Calculated properties

| Formula | System | Method | Remark | Result |
|---|---|---|---|---|
| O dangling bond (backed by one Si) near the interface of SiO2 on Si0.75Ge0.25(001) strained to Si | 5.3 Å into the amorphous SiO2 from interface 1, total charge 0, reaction: O-H → bare O + H on a nearby anion | RPBE + transition-state theory with a kT/h prefactor | one path at one site in one model; not checked against measurements | log10 of the zero-point-corrected forward rate per second (at 125 °C) -20.0; log10 of the zero-point-corrected forward rate per second (at 400 °C) -6.3; log10 of the zero-point-corrected reverse rate per second (at 125 °C) 9.3; log10 of the zero-point-corrected reverse rate per second (at 400 °C) 11.0 |
| an isolated pair of neutral Mg and Ba atoms | lowest electronic state found, relative to the separate atoms | scalar-relativistic Hartree-Fock | not checked against measurements | interaction energy (0.5 Å apart) 1255.6 eV; interaction energy (0.6 Å apart) 750.4 eV; interaction energy (0.7 Å apart) 461.8 eV; interaction energy (0.8 Å apart) 288.4 eV; interaction energy (0.9 Å apart) 188.0 eV; interaction energy (1 Å apart) 128.9 eV |
| HfO<sub>2</sub>(-111) (monoclinic, fluorinated, 18.3 F/nm²) | one impact of a neutral 35 eV Ar atom, incident along the normal, aimed at a point 0.1 Å from the middle of the widest gap between the top atoms, on a line that passes 1.73 Å from F 1.0 Å above the top and 1.85 Å from F 0.3 Å above the top, slab at 0 K | PBEsol on r2SCAN geometries | not checked against measurements; one trajectory, not a mean; too near zero to tell its sign | lasting energy change (of the relaxed slab and whatever left it, at rest, over the untouched slab and the free projectile) 0.04 eV |
| wurtzite-type GaN with boron substituted on 20.8% of the cation sites | cell and ions relaxed to zero stress, one Ga<sub>38</sub>B<sub>10</sub>N<sub>48</sub> SQS cell, single ferroelectric domain | GGA-PBEsol | the same calculation in r2SCAN+rVV10 missed its lab check; functionals disagree widely | piezoelectric constant d33 0.0 pm/V; piezoelectric constant d33,f of a clamped film (along c) -0.44 pm/V |